Simulation summary

Formula & System & Theory & Remark & d$_{TS}$(C–H), reacting atoms [Å] & d$_{TS}$(H–Ru), reacting atoms [Å] & d$_{TS}$(C–Ru), reacting atoms [Å] \\
\hline
clean Ru(0001) & reaction Ru(chd)(CO)3 → C9H7O3Ru* + H* (by C-H scission; Ru(chd)(CO)3 = tricarbonyl(1,3-cyclohexadiene)ruthenium) at a full inhibitor layer of ethanol (bound by EtOH → C2H5O* + ½ H2; 5.7 per nm²), less one molecule per cell,, supercell area of 1.57 nm² & r²SCAN+rVV10 & an unconfirmed saddle; the inhibitors move aside, over an unknown barrier & 1.19 & 1.76 & 2.41 \\